Simulation summary

When an O atom (bonded to 1 In and 2 Zn; 3.81 Å from the defect) at an O vacancy holding one H (charge +1; as H on metal; the missing O was bonded to 2 Ga and 1 Zn; nearest metals Ga at 1.9 Å, Zn at 1.9 Å, Ga at 2.4 Å, Ga at 3.7 Å and Zn at 3.9 Å) in amorphous phase of In-Ga-Zn-O with 1:3:2 cation stoichiometry is calculated with LAK on r2SCAN geometries (remark: such values missed their lab check; a learned potential made the glass), the electric quadrupole coupling constant C_Q of the O-17 nucleus is 3.86 MHz.
We ran r2SCAN+rVV10 on one CH4 molecule in vitreous SiO$_2$ (at one cell's bottleneck, in a ring of 9 Si and 9 O atoms, centred 2.05 Å from the nearest atom of the undisturbed glass, closest contact H to O 1.96 Å) (remark: not checked against measurements; a learned potential made the glass) and found that its E$_a$ for permeation (highest transition state on the easiest route through the glass vs. the free gas) is 1.51 eV, its percolation barrier for diffusion through the glass, measured from the deepest site is 1.89 eV and its ZPVE contribution to the permeation energy barrier is 0.13 eV.